| compound | system | theory | remark | quadrupole coupling C_Q of ¹⁷O [MHz] | field-gradient asymmetry η |
|---|---|---|---|---|---|
| low-density amorphous InGaZnO4 (5.53 g/cm³) | O atom (bonded to 2 In, 1 Ga and 1 Zn; 2.36 Å from the defect) at an O vacancy (charge 0; the missing O was bonded to 2 In and 1 Ga; nearest metals In at 1.9 Å, In at 2.0 Å, Ga at 2.9 Å, Zn at 3.9 Å and Zn at 4.0 Å) | DFT-r2SCAN | such values missed their lab check; a learned potential made the glass; the sign means little, as η is near 1 | -2.70 | 0.97 |